DFT results

formula, system, functional, remark, result
non-crystalline Al2O3 with 7.2 F atoms per square nanometre, "ligand transfer F* + AlCl(CH3)2 → Cl* + AlF(CH3)2, which hands Cl to a top Al atom (originally bonded to 2 O and 2 F), in-plane supercell area: 1.11 nm2", r2SCAN+rVV10, "one patch of a glass that a learned potential made; the surface is metastable, as it has a lower form", Cl-Al separation at the saddle point (bond formed in the reaction) 2.16 Å; Al-F separation at the saddle point (bond formed in the reaction) 1.74 Å; interatomic Al-Cl distance in the activated complex (bond cleaved by the reaction) 3.10 Å; interatomic F-Al distance in the activated complex (bond cleaved by the reaction) 1.87 Å; lower bound on the imaginary frequency of the first-order saddle point 101 cm⁻¹
alpha-AlF3 (01-12) slab with one surplus AlF3 formula unit on the surface, "ligand transfer F* + SiCl(CH3)3 → Cl* + SiF(CH3)3, which hands Cl to the added Al atom (originally bonded to 5 F), in-plane supercell area: 1.92 nm2", r2SCAN+rVV10, -, Cl-Al separation at the saddle point (bond formed in the reaction) 2.27 Å; Si-F separation at the saddle point (bond formed in the reaction) 1.95 Å; interatomic Si-Cl distance in the activated complex (bond cleaved by the reaction) 2.53 Å; interatomic F-Al distance in the activated complex (bond cleaved by the reaction) 1.79 Å; lower bound on the imaginary frequency of the first-order saddle point 109 cm⁻¹
amorphous AlOF, "ligand transfer F* + TiCl4 → Cl* + TiFCl3, which hands Cl to a top Al atom (originally bonded to 4 F and 2 O), 1.39 nm² cell", r2SCAN+rVV10, one site of one small amorphous model; the starting site has a lower form, Cl-Al separation at the saddle point (bond formed in the reaction) 2.36 Å; Ti-F separation at the saddle point (bond formed in the reaction) 2.10 Å; interatomic Ti-Cl distance in the activated complex (bond cleaved by the reaction) 3.12 Å; lower bound on the imaginary frequency of the first-order saddle point 58 cm⁻¹